{"formula": "BaGeMoO6", "sg": "P312", "xc": "r2SCAN shifted to the HSE06 gap", "n∞": 2.06, "ε_inf": 4.25, "589 nm refractive index": 2.14, "optical birefringence (λ → ∞)": 0.089, "Δn at 589 nm": 0.104, "Abbe's number": 18}
{"formula": "Ag5IO6", "sg": "R-3c", "xc": "r2SCAN shifted to the HSE06 gap", "n∞": 2.39, "ε_inf": 5.73, "589 nm refractive index": 2.62, "optical birefringence (λ → ∞)": 0.030, "Δn at 589 nm": 0.129, "photon energy hν at the 1 per micron onset of direct absorption [eV]": 1.47}
{"formula": "NbNaCsCl6", "sg": "P-31c", "xc": "r2SCAN+rVV10 shifted to the HSE06 gap", "n∞": 1.70, "ε_inf": 2.90, "589 nm refractive index": 1.68, "optical birefringence (λ → ∞)": 0.033, "Δn at 589 nm": 0.096, "photon energy hν at the 1 per micron onset of direct absorption [eV]": 1.73}
{"formula": "CaV2O6 (calcium metavanadate)", "sg": "C2/m", "xc": "r2SCAN shifted to the HSE06 gap", "n∞": 2.19, "ε_inf": 4.79, "589 nm refractive index": 2.28, "optical birefringence (λ → ∞)": 0.210, "Δn at 589 nm": 0.242, "Abbe's number": 18}
{"formula": "Cs2NaVSe4", "sg": "P21/m", "xc": "r2SCAN+rVV10 shifted to the HSE06 gap", "n∞": 2.28, "ε_inf": 5.19, "589 nm refractive index": 2.79, "optical birefringence (λ → ∞)": 0.041, "Δn at 589 nm": 0.324, "photon energy hν at the 1 per micron onset of direct absorption [eV]": 2.16}
{"formula": "YCeK2S4", "sg": "P2/m", "xc": "r2SCAN+rVV10 shifted to the HSE06 gap", "n∞": 2.00, "ε_inf": 4.01, "589 nm refractive index": 2.06, "optical birefringence (λ → ∞)": 0.093, "Δn at 589 nm": 0.109, "Abbe's number": 23}
{"formula": "Cs2MgHF3", "sg": "Immm", "xc": "r2SCAN shifted to the HSE06 gap", "n∞": 1.59, "ε_inf": 2.52, "589 nm refractive index": 1.60, "optical birefringence (λ → ∞)": 0.003, "Δn at 589 nm": 0.005, "Abbe's number": 54}
{"formula": "Ba4CePu3O12", "sg": "Im-3m", "xc": "r2SCAN shifted to the HSE06 gap", "n∞": 2.02, "ε_inf": 4.09, "589 nm refractive index": 2.07, "Abbe's number": 27, "photon energy hν at the 1 per micron onset of direct absorption [eV]": 3.70, "calculated absorption edge offset above Eg [eV]": 0.60}